First-principles data

crystal & system & theory & remark & result \\
\hline
H2S adsorbed on bare hexagonal La2O3(0001) & coverage 0.83 per nm², intact & RPBE-D3//r²SCAN+rVV10 & not checked against measurements; at best metastable, as a reacted form is lower in r2SCAN+rVV10 & adsorbate binding energy Eb (more negative = stronger binding) -0.36 eV \\
Al(C2H5)3 adsorbed on the Al/Co-terminated CoAl(110) surface & - & r²SCAN+rVV10//rev-vdW-DF2 & the same calculation in rev-vdW-DF2 missed its lab check; some starts fell apart, so it may be short-lived; the slab's lower magnetic state isn't used & adsorption energy ΔE_ads (exothermic negative) -1.89 eV; energy of formation from Al(s), CH4(g) and H2(g) 2.99 eV \\
clean Cu2O(111) with adsorbed BCl3 & molecularly adsorbed at 0.81 per nm² & r²SCAN+rVV10 & not checked against measurements; the surface is metastable, as it has a lower form & adsorbate binding energy Eb (more negative = stronger binding) -2.62 eV \\
SiMe3(NHSiMe3) adsorbed on Si(100)-(2×1), with one NH2 and one H on each dimer, and every NH2 on the same side of the row & molecularly adsorbed at 0.85 per nm² & rev-vdW-DF2//r²SCAN+rVV10 & not checked against measurements & adsorbate binding energy Eb (more negative = stronger binding) -0.63 eV \\
EtCOOH adsorbed on amorphous Si3N4 with 4.3 NH2 and 4.3 NH per nm² & molecularly adsorbed at 0.86 per nm² & RPBE-D3//r²SCAN+rVV10 & not checked against measurements; one small patch, and a learned potential made the glass; the surface is metastable, as it has a lower form & adsorbate binding energy Eb (more negative = stronger binding) -0.99 eV \\
Si(nPr)(OMe)3 adsorbed on dried amorphous SiO2, with strained, exposed Si and 1.4 free OH per nm² & molecularly adsorbed at 0.69 per nm² & HSE06-D3//r²SCAN+rVV10 & the same calculation in r2SCAN+rVV10 missed its lab check; one small patch, and a learned potential made the glass; the surface is metastable, as it has a lower form & adsorbate binding energy Eb (more negative = stronger binding) -2.07 eV \\
CH3Cl adsorbed on Si-terminated tetragonal MoSi2(112) & - & optB88-vdW//rev-vdW-DF2 & the same calculation in rev-vdW-DF2 missed its lab check & adsorption energy ΔE_ads (exothermic negative) -0.40 eV; E_form (ref. CH4(g), HCl(g), H2(g)) 0.42 eV \\
HexSH adsorbed on Ru(0001), with a full layer of H in fcc hollows & molecularly adsorbed at 0.99 per nm² & rev-vdW-DF2 & not checked against measurements & adsorbate binding energy Eb (more negative = stronger binding) -0.70 eV \\
F2 adsorbed on hydroxylated monoclinic HfO2(-111), with 2.3 terminal OH and 2.3 bridging OH per nm² & coverage 0.76 per nm², intact & ωB97M-V//r²SCAN+rVV10 & not checked against measurements; at best metastable, as a reacted form is lower in r2SCAN+rVV10 & adsorbate binding energy Eb (more negative = stronger binding) 0.02 eV \\
Mo(111) with adsorbed BH2N(CH3)2 & - & optB88-vdW//rev-vdW-DF2 & the same calculation in rev-vdW-DF2 missed its lab check & adsorption energy ΔE_ads (exothermic negative) -1.78 eV; E_f (vs. BH3(g), NH3(g), CH4(g), H2(g)) -1.58 eV \\
adsorbed SiF4 on a fluorinated α-Al2O3 (0001) surface carrying 15.3 bridging F atoms per nm² & molecularly adsorbed at 0.73 per nm² & HSE06-D3//r²SCAN+rVV10 & not checked against measurements & adsorbate binding energy Eb (more negative = stronger binding) -0.26 eV \\
clean RuO2(110) with adsorbed O2 & molecularly adsorbed at 0.85 per nm² & RPBE & the same calculation in r2SCAN+rVV10 missed its lab check; the slab's magnetism is unchecked & adsorbate binding energy Eb (more negative = stronger binding) -0.57 eV \\
OH on clean β-Ga2O3(010) & molecularly adsorbed at 0.73 per nm² & RPBE-D3//r²SCAN+rVV10 & not checked against measurements; the gap nearly closes, so it's sensitive to the cell and method; the surface is metastable, as it has a lower form & adsorbate binding energy Eb (more negative = stronger binding) -3.13 eV \\
SiI3OC(CH3)(CHC(CH3)(O)) adsorbed on Si-terminated MnP-type RhSi(011) (axes b < a < c) & - & optB88-vdW//rev-vdW-DF2 & the same calculation in rev-vdW-DF2 missed its lab check; a lower, chelated state may have been missed & adsorption energy ΔE_ads (exothermic negative) -2.66 eV; formation energy with respect to gaseous CH4, H2O, SiH4, HI and H2 0.04 eV \\
tBuCOOH adsorbed on TiN(111), with a full layer of NH in the places of the next N & molecularly adsorbed at 1.08 per nm² & r²SCAN+rVV10 & not checked against measurements; an idealized termination & adsorbate binding energy Eb (more negative = stronger binding) -0.67 eV \\
CO2 adsorbed on the Hf/N-terminated HfN(100) surface & - & r²SCAN+rVV10//rev-vdW-DF2 & the same calculation in rev-vdW-DF2 missed its lab check; the program warned about an electronic state & adsorption energy ΔE_ads (exothermic negative) -2.14 eV; E_form (ref. H2O(g), CH4(g), H2(g)) 0.18 eV \\
CF2 on the Ge(100)-(2×1):H surface, one H on every dimer atom & molecularly adsorbed at 0.78 per nm² & rev-vdW-DF2//r²SCAN+rVV10 & not checked against measurements; at best metastable, as a reacted form is lower in r2SCAN+rVV10 & adsorbate binding energy Eb (more negative = stronger binding) -0.37 eV \\
AlCpCl2 adsorbed on Al/Ni-terminated NiAl(110) & - & r²SCAN+rVV10//rev-vdW-DF2 & the same calculation in rev-vdW-DF2 missed its lab check & adsorption energy ΔE_ads (exothermic negative) -1.69 eV; formation energy taking Al(s), CH4(g), HCl(g) and H2(g) as the reference states 2.52 eV \\
WF6 + bare rutile SnO2(110) system & molecularly adsorbed at 0.78 per nm² & HSE06-D3//r²SCAN+rVV10 & not checked against measurements; partly dissociated, with a bond stretched by over 18%; depends on the slab's thickness & adsorbate binding energy Eb (more negative = stronger binding) -1.55 eV \\
SiCl3N(C(CH3)(NCH(CH3)2))(CH(CH3)2) adsorbed on the (111) surface of NiSi terminated by both Ni and Si & - & RPBE//rev-vdW-DF2 & the same calculation in rev-vdW-DF2 missed its lab check; a lower, chelated state may have been missed & adsorption energy ΔE_ads (exothermic negative) 1.14 eV; formation energy with respect to gaseous CH4, NH3, SiH4, HCl and H2 7.27 eV \\
adsorbed RuO4 on a bare monoclinic WO3 (001) surface & molecularly adsorbed at 0.92 per nm² & ωB97M-V//r²SCAN+rVV10 & not checked against measurements & adsorbate binding energy Eb (more negative = stronger binding) -0.78 eV \\
tmeda adsorbed on Co/Si-terminated CoSi(100) precovered with 15.4 Si per nm² & 1.56 nm² cell, tmeda: tetramethylethylenediamine & rev-vdW-DF2 & this method missed its lab check on clean surfaces; the surface itself rearranges; an adsorbed state may be short-lived; the layer is metastable & adsorption energy ΔE_ads (exothermic negative) -1.21 eV \\
cyclo[C(CH2CH3)(SiCl3)CHCHCHCH] adsorbed on Si-terminated NiSi2(111) & - & rev-vdW-DF2 & this method missed its lab check & adsorption energy ΔE_ads (exothermic negative) -0.94 eV; E_f (vs. CH4(g), SiH4(g), HCl(g), H2(g)) 3.70 eV \\
Al(CH3)3 adsorbed on Al-terminated θ-CuAl2(001) precovered with 5.5 Cl per nm² & 1.46 nm² cell & rev-vdW-DF2 & this method missed its lab check on clean surfaces; the surface itself rearranges; the layer rearranges into a higher form than its reference, and a lower one may exist & adsorption energy ΔE_ads (exothermic negative) -0.87 eV \\